Compound & Symmetry & System & Theory & Remark & N(E) within ~0.4 eV of E_F [states/eV per atom] \\
\hline
ordered W0.5Mo0.5Al5 & P312 & - & PBE & - & 0.184 \\
NbW2MoSe8 & P-6m2 & -1.5% biaxial strain in the (0001) plane & PW91 & - & 0.225 \\
IrRh2Al3 & C2/m & - & PBEsol & doubtful: the average over energy may be far from the value at the Fermi level itself, and can even change the other way & 0.283 \\
Ni3CdGe4Se8 & Pm & - & PBEsol & - & 0.561 \\